DFT results

Compound  Symmetry  Method  DOS within ~0.4 eV of EF [states/eV per atom]
AlBAs2  Cm  r2SCAN meta-GGA  0.128